Computed values

LAK predicts that tetragonal Ni1 Si3 Sr1 (space group I4mm) (geometry optimized at the r²SCAN level) has a mean Fermi velocity vF of 7.26 ×10⁵ m/s.

GGA-PBEsol predicts that TiRhSi (space group Pnma) (r2SCAN structure, axes b < a < c) has a mean Fermi velocity vF of 2.12 ×10⁵ m/s.

r2SCAN with spin–orbit coupling gives tetragonal Ge3 Mo5 (space group I4/mcm) (geometry optimized at the r²SCAN level) a mean Fermi velocity vF of 3.37 ×10⁵ m/s.

r2SCAN with spin–orbit coupling gives CaPdPb (space group Pnma) (r2SCAN structure, axes b < a < c) a mean Fermi velocity vF of 5.00 ×10⁵ m/s.

LAK gives monoclinic Bi2 Pd3 Se2 (space group C2/m) (r2SCAN-relaxed structure, c < b < a) a mean Fermi velocity vF of 6.53 ×10⁵ m/s.

LAK predicts that tetragonal Te4 Zr5 (space group I4/m) (geometry optimized at the r²SCAN level) has a mean Fermi velocity vF of 3.21 ×10⁵ m/s.

HSE gives Y5Ir3 (space group P63/mcm) (r2SCAN structure) (remark: the structure isn't fully relaxed) a mean Fermi velocity vF of 3.49 ×10⁵ m/s.

HSE predicts that tetragonal Li1 Ru1 Sn4 (space group I4/mcm) (geometry optimized at the r²SCAN level) has a mean Fermi velocity vF of 6.52 ×10⁵ m/s.